Calculated properties

LDA run on tetragonal AgCaTeF in P4/nmm, tetragonal (remark: without LO-TO splitting) finished: maximum zone-center phonon frequency (no LO-TO splitting) = 282 cm⁻¹
PET-MAD-S 1.6 (machine-learned potential) run on β-Sn, P = 4.5 GPa (remark: without LO-TO splitting) finished: maximum zone-center phonon frequency (no LO-TO splitting) = 139 cm⁻¹ [expt.: Sn (β-Sn, I41/amd) at ambient pressure: highest zone-centre phonon 132.5 cm⁻¹ (Γ5 mode, neutron scattering)]
r²SCAN run on tetragonal VTi2C2N in I4mm, tetragonal (remark: without LO-TO splitting) finished: maximum zone-center phonon frequency (no LO-TO splitting) = 678 cm⁻¹
CHGNet 0.3.0 (machine-learned potential) run on rocksalt ZrN, (001)-plane biaxial strain: -3%, cell clamped out of plane (remark: without LO-TO splitting) finished: maximum zone-center phonon frequency (no LO-TO splitting) = 314 cm⁻¹